* SiH(CH3)3* → SiH(CH3)2* + CH3* on Mo(110) with 7.1 CH3/nm² preadsorbed, supercell area of 1.12 nm²: RPBE//rev-vdW-DF2 (remark: the layer rearranges into a higher form than its reference, and a lower one may exist; only an estimate, as no saddle converged) apparent activation energy relative to the gas-phase reactant 3.81 eV, transition-state destabilisation relative to the clean surface, both energies referenced to the gas (positive = less stable) 2.18 eV
* HCOOH(a) → HCO(a) + OH(a) on Ru(0001) precovered with 2.0 × 10¹⁴ CH2CHCHCH2/cm², supercell area of 1.02 nm²: RPBE//rev-vdW-DF2 (remark: any barrier to entering the layer is left out) apparent activation energy relative to the gas-phase reactant 0.51 eV
* reaction Rh(CH2CHCHCH2)(Cp)* → Rh(Cp)* + CH2CHCHCH2* on Rh(111) precovered with 7.6 CO per nm², supercell area of 1.57 nm²: r2SCAN+rVV10//rev-vdW-DF2 (remark: the same calculation in rev-vdW-DF2 missed its lab check on clean surfaces' barriers; a lower path may have been missed; DFT didn't follow the whole path; the slab's lower magnetic state isn't used) apparent activation energy relative to the gas-phase reactant -2.03 eV
* CH3CH(CH3)OH* → CH3CH(CH2)OH* + H* on Ir(111) precovered with 2.9 PF3/nm², supercell area of 1.03 nm²: rev-vdW-DF2 (remark: this method missed its lab check on clean surfaces' barriers; any barrier to entering the layer is left out) apparent activation energy relative to the gas-phase reactant -0.24 eV